Computed values

1. the reaction Ru(CH3C(CH)CHC(CH2)CH3)* → Ru* + CH3C(CH)CHC(CH2)CH3* on Ru(10-15): rev-vdW-DF2 (remark: this method puts whole depositions too far uphill) reaction energy for separately adsorbed reactants and products 0.56 eV
2. a-Al2O3 with a surface OH coverage of 7.2 per nm², reaction O-[C4H12NSi]* + MoOF4 → O-MoOF3* + [C4H12NSi]F at a full inhibitor layer of bis(dimethylamino)dimethylsilane (bound by SiMe2(NMe2)2 + H* → SiC4H12N* + C2H7N; 1.8 per nm²), in-plane cell area 1.11 nm²: HSE06-D3(BJ)//r2SCAN+rVV10 (remark: not checked against measurements; one patch of a glass that a learned potential made; other bonds change too; the slab has a lower form) reaction energy with the products still adsorbed, referenced to the separated reactants -1.06 eV, reaction energy between isolated reactants and isolated products -0.46 eV
3. amorphous Si2N2O surface model with NH2, OH and NH groups at respective areal densities of 1.7, 3.4 and 3.4 nm⁻², reaction N-H* + SiH3Cl → N-SiH3* + HCl, in-plane cell area 1.18 nm²: r2SCAN+rVV10 (remark: not checked against measurements; its edge-sharing tetrahedra may be unusually reactive; one patch of a glass that a learned potential made; the adsorbed by-product has given its proton to another atom; the slab has a lower form) reaction energy with the products still adsorbed, referenced to the separated reactants -0.54 eV, ΔE_des (gaseous product) 0.94 eV
4. elementary step Al(N(CH3)2)2Cl* → Al(N(CH3)2)2* + Cl* over the Al–Co-terminated (110) surface of CoAl: r2SCAN+rVV10//rev-vdW-DF2 (remark: this method puts whole depositions too far uphill; the slab's lower magnetic state isn't used) reaction energy for separately adsorbed reactants and products -0.08 eV